We ran HSE06 on RaSn3O4 (P-62c) and found that its net moment is 0.00 μB per atom.
When W3Si4 (I4/mmm) is calculated with r²SCAN, the net moment is 0.00 μB per atom.
When rucklidgeite (PbBi2Te4) (R-3m) is calculated with r2SCAN+rVV10, the net moment is 0.00 μB per atom.
When Ag2AsSe3 (Imm2) is calculated with r2SCAN+rVV10, the net moment is 0.00 μB per atom.